Simulation summary

| Crystal | Symmetry | Case | Theory | Remark | Result |
|---|---|---|---|---|---|
| In5AsP3Sb | P1 | - | r2SCAN-L | doubtful: it includes the strain energy of another functional's geometry | excess enthalpy over a mechanical mixture of I-4 In5As4Sb and I-4 In5P4Sb 0.878 meV atom⁻¹ |
| Ti2Pt9In intermetallic | P4/mmm | vanadium-for-Ti substitution, 1 in 4 | PBEsol | doubtful | net spin magnetic moment per cell 0.664 μB |
| Ni3AuIn2 intermetallic | P-6m2 | neutral In-on-Ni antisite (In_Ni), 36-atom cell, from the pure elements | LDA | doubtful: it includes the strain energy of another functional's geometry | formation energy E_f -0.13 eV |
| thortveitite (Sc2Si2O7) | C2/m | Er substituting for Sc, 1 in 8 | r²SCAN | doubtful | calculated largest gap near E_F 3.357 eV |
| cesium bromide (CsBr) | P6_3/mmc | (10-10)-oriented surface, 12.9 Å film | HSE06 | - | mean nearest-neighbor separation 3.573 angstrom; slab thickness d between the centres of the outermost atoms 10.93 angstrom; min. internuclear distance 3.513 angstrom |
| Ca3LaNi8 intermetallic | R3m | - | r2SCAN+rVV10 | - | D(E) averaged from about 0.4 eV below to about 0.4 eV above E_F 0.743 states/eV per atom |
| Sb2Se3S | Cm | - | HSE06+D3 | - | excess enthalpy over a mechanical mixture of C2/m SbSe2 and C2/m SbS2 -0.189 meV atom⁻¹ |
| gold tin antimonide (Au2Sn2Sb) | Cmc2_1 | Cd-for-Sn substitution (Cd_Sn) (next to 3 Au and 1 Sb), 1 in 12 | HSE06 | doubtful: it includes the strain energy of another functional's geometry | energy of substitution -0.38 eV |